Simulation summary

compound  symmetry  method  result
Ba6Bi2AsS  P21/c  r²SCAN+rVV10  Ba 5d PDOS at EF (states/eV/Ba atom) 0.45; Bi 6s PDOS at EF (states/eV/Bi atom) 0.014; Bi 6p PDOS at EF (states/eV/Bi atom) 0.11; As 4s PDOS at EF (states/eV/As atom) 0.009; As 4p PDOS at EF (states/eV/As atom) 0.065; S 3p PDOS at EF (states/eV/S atom) 0.028
Fe3Pd12Pt  P4/mmm  r2SCAN  Fe 3d PDOS at EF (states/eV/Fe atom) 0.46; Pd 4d PDOS at EF (states/eV/Pd atom) 0.67; Pt 5d PDOS at EF (states/eV/Pt atom) 0.95
VAl13  C2/m  r2SCAN  V 3d PDOS at EF (states/eV/V atom) 1.20; Al 3p PDOS at EF (states/eV/Al atom) 0.22
RhPdSb4  P21/c  r2SCAN  Rh 4d PDOS at EF (states/eV/Rh atom) 0.29; Pd 4d PDOS at EF (states/eV/Pd atom) 0.075; Sb 5s PDOS at EF (states/eV/Sb atom) 0.027; Sb 5p PDOS at EF (states/eV/Sb atom) 0.55
CaPtIn4  Cmcm  r2SCAN  Ca 3d PDOS at EF (states/eV/Ca atom) 0.26; Pt 5d PDOS at EF (states/eV/Pt atom) 0.17; In 5s PDOS at EF (states/eV/In atom) 0.056; In 5p PDOS at EF (states/eV/In atom) 0.27
Pd8AlSn2  Immm  r2SCAN  Pd 4d PDOS at EF (states/eV/Pd atom) 0.20; Al 3p PDOS at EF (states/eV/Al atom) 0.30; Sn 5s PDOS at EF (states/eV/Sn atom) 0.071; Sn 5p PDOS at EF (states/eV/Sn atom) 0.34
MnRh4Zn2Sn  P4/mmm  r2SCAN  Mn 3d PDOS at EF (states/eV/Mn atom) 0.35; Rh 4d PDOS at EF (states/eV/Rh atom) 0.66; Zn 3d PDOS at EF (states/eV/Zn atom) 0.010; Sn 5s PDOS at EF (states/eV/Sn atom) 0.033; Sn 5p PDOS at EF (states/eV/Sn atom) 0.14
RuInSn  P4/nmm  r2SCAN  Ru 4d PDOS at EF (states/eV/Ru atom) 0.41; In 5s PDOS at EF (states/eV/In atom) 0.037; In 5p PDOS at EF (states/eV/In atom) 0.19; Sn 5s PDOS at EF (states/eV/Sn atom) 0.023; Sn 5p PDOS at EF (states/eV/Sn atom) 0.17
La3Pd2Zn9  Immm  r2SCAN  La 5d PDOS at EF (states/eV/La atom) 1.10; La 4f PDOS at EF (states/eV/La atom) 0.092; Pd 4d PDOS at EF (states/eV/Pd atom) 0.14; Zn 3d PDOS at EF (states/eV/Zn atom) 0.009
CuP2  C2/c  r2SCAN  Cu 3d PDOS at EF (states/eV/Cu atom) 0.21; P 3p PDOS at EF (states/eV/P atom) 0.32
Ca5GaAl4Si5  P-6m2  r2SCAN  Ca 3d PDOS at EF (states/eV/Ca atom) 0.54; Ga 4s PDOS at EF (states/eV/Ga atom) 0.036; Ga 4p PDOS at EF (states/eV/Ga atom) 0.27; Al 3p PDOS at EF (states/eV/Al atom) 0.29; Si 3p PDOS at EF (states/eV/Si atom) 0.17
ZrTa5Mo6  Immm  r2SCAN  Zr 4d PDOS at EF (states/eV/Zr atom) 0.67; Ta 5d PDOS at EF (states/eV/Ta atom) 0.46; Mo 4d PDOS at EF (states/eV/Mo atom) 0.86
Hf3TaZn2  P4/mmm  r2SCAN  Hf 5d PDOS at EF (states/eV/Hf atom) 0.80; Ta 5d PDOS at EF (states/eV/Ta atom) 1.00; Zn 3d PDOS at EF (states/eV/Zn atom) 0.015
Pr6Fe13Tl  I4/mcm  r2SCAN  Pr 5d PDOS at EF (states/eV/Pr atom) 0.83; Fe 3d PDOS at EF (states/eV/Fe atom) 0.53; Tl 6s PDOS at EF (states/eV/Tl atom) 0.037; Tl 6p PDOS at EF (states/eV/Tl atom) 0.62
YScRh  P21/m  r2SCAN  Y 4d PDOS at EF (states/eV/Y atom) 1.26; Sc 3d PDOS at EF (states/eV/Sc atom) 0.89; Rh 4d PDOS at EF (states/eV/Rh atom) 0.30
Sc2RhGa2  C2/m  r2SCAN  Sc 3d PDOS at EF (states/eV/Sc atom) 0.67; Rh 4d PDOS at EF (states/eV/Rh atom) 0.36; Ga 4s PDOS at EF (states/eV/Ga atom) 0.027; Ga 4p PDOS at EF (states/eV/Ga atom) 0.42
Sc3Zn4Al2  C2/m  r2SCAN  Sc 3d PDOS at EF (states/eV/Sc atom) 1.09; Zn 3d PDOS at EF (states/eV/Zn atom) 0.016; Al 3p PDOS at EF (states/eV/Al atom) 0.26
La3Sn7  Cmmm  r2SCAN  La 5d PDOS at EF (states/eV/La atom) 0.40; La 4f PDOS at EF (states/eV/La atom) 0.11; Sn 5s PDOS at EF (states/eV/Sn atom) 0.049; Sn 5p PDOS at EF (states/eV/Sn atom) 0.35
Y3TeSe2  P-3m1  r²SCAN+rVV10  Y 4d PDOS at EF (states/eV/Y atom) 0.85; Te 5s PDOS at EF (states/eV/Te atom) 0.010; Te 5p PDOS at EF (states/eV/Te atom) 0.081; Se 4p PDOS at EF (states/eV/Se atom) 0.080
OsGe2  C2/m  r2SCAN  Os 5d PDOS at EF (states/eV/Os atom) 0.14; Ge 4s PDOS at EF (states/eV/Ge atom) 0.012; Ge 4p PDOS at EF (states/eV/Ge atom) 0.050
ErPtAs  P63/mmc  r2SCAN  Er 5d PDOS at EF (states/eV/Er atom) 0.31; Pt 5d PDOS at EF (states/eV/Pt atom) 0.086; As 4s PDOS at EF (states/eV/As atom) 0.010; As 4p PDOS at EF (states/eV/As atom) 0.097
Hf2Ni6Ge  P-3m1  r2SCAN  Hf 5d PDOS at EF (states/eV/Hf atom) 0.51; Ni 3d PDOS at EF (states/eV/Ni atom) 0.56; Ge 4s PDOS at EF (states/eV/Ge atom) 0.037; Ge 4p PDOS at EF (states/eV/Ge atom) 0.41
Sr4AgZn  P4/mmm  r2SCAN  Sr 4d PDOS at EF (states/eV/Sr atom) 1.00; Ag 4d PDOS at EF (states/eV/Ag atom) 0.035; Zn 3d PDOS at EF (states/eV/Zn atom) 0.007
Y2AgZn7  P-4m2  r2SCAN  Y 4d PDOS at EF (states/eV/Y atom) 1.27; Ag 4d PDOS at EF (states/eV/Ag atom) 0.053; Zn 3d PDOS at EF (states/eV/Zn atom) 0.010